Computed values

r2SCAN+rVV10 run on one He atom on free-standing graphene with a 16-atom hole (four rings, fused as in pyrene) whose 10 rim atoms are replaced by O (remark: r2SCAN+rVV10 missed its lab check on the few such cases measured) finished: adsorption energy (in its physisorption well, negative if bound) = -0.009 eV